Simulation summary

ordered MoS$_{1.25}$Se$_{0.75}$ (P3m1), point defect $\mathrm{S_{Mo}}^{0}$ (site 4 of 4), 36-atom cell, chemical potentials of the pure elements by LDA (remark: doubtful: it includes the strain energy of another functional's geometry) → energy of formation 5.61 eV
InAlN2 (I-42d), neutral O interstitial, 32-atom cell, from the pure elements by r²SCAN (remark: doubtful: it includes the strain energy of another functional's geometry) → energy of formation 1.22 eV
Ge$_7$C (P3m1), point defect $\mathrm{V_{Ge}}^{0}$ (site 7 of 7), in the germanium-rich limit, using a cell of 32 atoms by LDA (remark: doubtful: it includes the strain energy of another functional's geometry) → energy of formation 2.41 eV
ordered Ga$_{0.75}$Al$_{0.25}$N (P3m1), point defect $\mathrm{V_{N}}^{0}$ (site 3 of 4), 32-atom cell, chemical potentials of the pure elements by PBE → energy of formation 5.01 eV
ordered GaAs$_{0.75}$P$_{0.25}$ (P$\bar{4}$3m), point defect $\mathrm{V_{P}}^{0}$, 32-atom cell, chemical potentials of the pure elements by PBE → energy of formation 3.33 eV
ordered Cd$_{0.5}$Hg$_{0.5}$Te (Cm), point defect $\mathrm{V_{Te}}^{0}$ (site 5 of 6), 36-atom cell, chemical potentials of the pure elements by MACE-MPA-0+D3(BJ) (machine-learned potential) → energy of formation 1.52 eV
InGaAl2O6 (Cm), neutral Al vacancy (6-fold site), 30-atom cell, from the pure elements by PBEsol → energy of formation 12.17 eV
BiSb3Se3Te3 (Cm), neutral Te vacancy (site 3 of 3), 30-atom cell, from the pure elements by PBE+D3(BJ) → energy of formation 1.67 eV
MgHfTa2O8 (C2), neutral O vacancy (site 2 of 4), 24-atom cell, from the pure elements by PW91 (remark: doubtful: it includes the strain energy of another functional's geometry) → energy of formation 6.06 eV
rocksalt tin arsenide (Fm$\bar{3}$m), point defect $\mathrm{As_{Sn}}^{0}$, in the arsenic-rich limit, using a cell of 32 atoms by PBE+D3(BJ) → energy of formation 0.36 eV
Li3Au (Fm-3m), neutral Li vacancy (next to 8 Li), 32-atom cell, Au-rich by LDA (remark: doubtful: it includes the strain energy of another functional's geometry) → energy of formation 0.22 eV
bixbyite indium(III) oxide (Ia$\bar{3}$), point defect $\mathrm{V_{In}}^{0}$ (site 2 of 2), in the indium-rich limit, using a cell of 40 atoms by LDA (remark: doubtful: it includes the strain energy of another functional's geometry) → energy of formation 9.35 eV
GeSSe (P3m1), point defect $\mathrm{S_{Se}}^{0}$ (site 1 of 2), 24-atom cell, chemical potentials of the pure elements by PET-OMat-S+D3(BJ) (machine-learned potential) → energy of formation -0.36 eV
Al6P5As (Pm), neutral P vacancy (site 3 of 5), 24-atom cell, from the pure elements by LDA (remark: doubtful: it includes the strain energy of another functional's geometry) → energy of formation 4.07 eV
wurtzite GaP (P63mc), neutral P-on-Ga antisite, under -1.5% of biaxial strain in the (0001) plane, 36-atom cell, P-rich by LDA (remark: doubtful: it includes the strain energy of another functional's geometry) → energy of formation 1.75 eV
Sc$_2$AsPO$_8$ (I$\bar{4}$m2), point defect $\mathrm{P_{As}}^{0}$, 48-atom cell, chemical potentials of the pure elements by r²SCAN → energy of formation -4.12 eV
BiSbTe3, neutral Bi vacancy in a sheet, 20-atom cell, from the pure elements by PBEsol (remark: doubtful: it includes the strain energy of another functional's geometry) → energy of formation 2.23 eV
ordered Sn$_{0.125}$Si$_{0.875}$ (Pmm2), point defect $\mathrm{V_{Si}}^{0}$ (site 3 of 5), in the silicon-rich limit, using a cell of 32 atoms by PBEsol (remark: doubtful: it includes the strain energy of another functional's geometry) → energy of formation 3.73 eV
KBe$_2$BO$_3$F$_2$ (R32), point defect $\mathrm{V_{Be}}^{0}$, 36-atom cell, chemical potentials of the pure elements by PBE (remark: doubtful: it includes the strain energy of another functional's geometry) → energy of formation 9.79 eV
L21 Co$_2$CrSi, point defect $\mathrm{V_{Co}}^{0}$, 32-atom cell, chemical potentials of the pure elements by LDA → energy of formation 0.72 eV
α-cristobalite-like carbon dioxide, point defect $\mathrm{Li_{i}}^{0}$, in the oxygen-rich limit, using a cell of 24 atoms by r²SCAN → energy of formation 1.16 eV
ZrNbN$_2$ (P$\bar{6}$m2), point defect $\mathrm{V_{Nb}}^{0}$, 36-atom cell, chemical potentials of the pure elements by PET-OMat-S (machine-learned potential) → energy of formation 2.62 eV
YSi$_2$TaO$_8$ (I$\bar{4}$m2), point defect $\mathrm{V_{Si}}^{0}$ (site 1 of 2), 36-atom cell, chemical potentials of the pure elements by r²SCAN → energy of formation 14.18 eV
GeSiO4 (C2221), neutral O vacancy (site 1 of 2), 24-atom cell, from the pure elements by SevenNet-l3i5 (machine-learned potential) → energy of formation 4.02 eV
WSSe, neutral Se vacancy in a sheet, under -1% of biaxial strain in its plane, 36-atom cell, from the pure elements by r2SCAN+rVV10 (remark: doubtful: it includes the strain energy of another functional's geometry) → energy of formation 2.53 eV
P4Te3 (R-3m), neutral Te-on-P antisite (3-fold site), 28-atom cell, Te-rich by PET-OMat-S (machine-learned potential) (remark: doubtful: it includes the strain energy of another functional's geometry) → energy of formation 0.68 eV
Ti$_3$Ta$_3$Al$_2$C$_4$ (P3m1), point defect $\mathrm{V_{C}}^{0}$ (site 2 of 4), 48-atom cell, chemical potentials of the pure elements by r²SCAN → energy of formation 2.84 eV
ordered ZnS$_{0.5}$Se$_{0.5}$ (P3m1), point defect $\mathrm{V_{Zn}}^{0}$ (next to 1 S and 3 Se), (0001) biaxial strain ε = -3%, 36-atom cell, relative to the pure elements by SevenNet-l3i5 (machine-learned potential) → energy of formation 2.62 eV
ordered In$_{0.25}$Ga$_{0.75}$Te$_{0.5}$Se$_{0.5}$ (P3m1), point defect $\mathrm{V_{Se}}^{0}$ (site 2 of 2), 32-atom cell, chemical potentials of the pure elements by PBE+D4 (remark: doubtful: it includes the strain energy of another functional's geometry) → energy of formation 2.77 eV
Ga$_3$AsSb$_2$ (Cm), point defect $\mathrm{V_{Ga}}^{0}$ (next to 1 As and 3 Sb), 30-atom cell, chemical potentials of the pure elements by PBE (remark: doubtful) → energy of formation 2.17 eV
ordered Sc$_{0.5}$In$_{0.25}$Al$_{0.25}$N (Cm), point defect $\mathrm{V_{Sc}}^{0}$ (site 2 of 2), 32-atom cell, chemical potentials of the pure elements by SevenNet-l3i5 (machine-learned potential) → energy of formation 7.11 eV
skippenite (Bi$_2$Se$_2$Te), point defect $\mathrm{V_{Se}}^{0}$, 35-atom cell, chemical potentials of the pure elements by r2SCAN+rVV10 (remark: doubtful: it includes the strain energy of another functional's geometry) → energy of formation 1.88 eV